r2SCAN run on Mg₆VO₈ (#225) finished: largest atomic moment = 0.77 μB, magnetisation = 0.00 T, lead of parallel spins over the best other order = -2 meV per magnetic atom
r2SCAN run on SrIrO₄ (#15) finished: largest atomic moment = 0.92 μB, magnetisation = 0.00 T, lead of parallel spins over the best other order = -146 meV per magnetic atom
r2SCAN+U run on LiGdMo2O8 (P2/c) (remark: the magnetic order is undecided) finished: largest atomic moment = 6.84 μB, magnetisation = 0.00 T, lead of parallel spins over the best other order = 0.0 meV per magnetic atom
r2SCAN+U run on MnCr₃V₄O₁₆ (#10) finished: largest atomic moment = 3.39 μB, magnetisation = 0.04 T, lead of parallel spins over the best other order = -9 meV per magnetic atom